{"formula": "α-cristobalite SiO2(101) with 4.9 single silanols per nm²", "case": "band of the Hf-O stretch of O bonded to Hf and Ta (one mode per cell) at the reacting site after the step Ta-O-H* + HfCl4 → Ta-O-HfCl3* + HCl (earlier: TaCl5 binds at O-H and loses Cl as HCl, then H2O replaces the grafted group's Cl with OH, releasing HCl (four times)), 1.6 nm² cell", "xc": "r²SCAN+rVV10", "remark": "not checked against measurements; the product may have lower forms", "infrared intensity (per cell, field normal to the surface) [km/mol]": 44}